Calculated properties

Compound	Symmetry	Functional	Remark	Result
Cd₃Zn₃S₄Se₂	No. 156	SCAN	doubtful: it includes the strain energy of another functional's geometry	formation energy -0.8 eV/atom
YPd6Si	P4/mmm	DFT (PBEsol)	-	bulk modulus 169 GPa
Ti2Hf3WC3	P3m1	PET-OMAD-S (machine-learned potential)	-	shear modulus (Hill average) 75.68 GPa; Young's modulus (Hill average) 194.5 GPa; elastic constant C11 314.1 GPa; elastic constant C12 74.23 GPa; elastic constant C13 71.05 GPa; elastic constant C33 295.4 GPa
K2AgAs	Cmcm	r2SCAN meta-GGA	-	highest zone-centre vibration of the computed cell 222.8 cm⁻¹